Computed values

When the band of the symmetric C-H stretch of CH2 bonded to C and N (2 modes per cell) at the reacting site after the step O-H* + SiMe3(NEt2) → O-SiMe2(NEt2)* + CH4 on amorphous SiO₂ surface with 4.1 OH groups per nm² (simulation cell of 1.5 nm²) is calculated with rev-vdW-DF2 (remark: not checked against measurements; one small patch, and a learned potential made the glass; the product may have lower forms), the infrared band strength per cell for out-of-plane polarisation is 12 km/mol.